Computed values

With r²SCAN, we obtain for orthorhombic PtSi2(001) surface (Pnnm) (t_film = 12.5 Å) a work function of 4.85 eV.